According to r²SCAN+U, triclinic La2CoRuO8 (space group P-1) has a Bader partial charge averaged over La sites of 2.22 e, a Bader partial charge averaged over Co sites of 1.44 e, a Bader partial charge averaged over Ru sites of 2.32 e and a Bader partial charge averaged over O sites of -1.03 e. According to r²SCAN, quaternary Heusler TaFeCoAl has a Bader partial charge averaged over Ta sites of 0.95 e, a Bader partial charge averaged over Fe sites of -1.28 e, a Bader partial charge averaged over Co sites of -1.32 e and a Bader partial charge averaged over Al sites of 1.65 e.